Calculations on aluminum substituting for hafnium in HfO$_2$ (hafnium oxide) (Pca2$_1$) (charge +1, spin 1, about C1 symmetry, nucleus: Hf with 7 O at 2.08 to 2.22 Å, 2.16 Å from the atom with the most spin) with DFT-HSE06 (remark: a lower, rearranged state exists; the electron may be partly the host's own; the isotropic part lacks core polarization) yield a smallest-magnitude principal value of the ¹⁷⁷Hf hyperfine tensor of -9.35 MHz, a ¹⁷⁷Hf principal hyperfine coupling constant (middle by magnitude) of -9.75 MHz and a ¹⁷⁷Hf principal hyperfine coupling constant (largest in magnitude) of -10.8 MHz.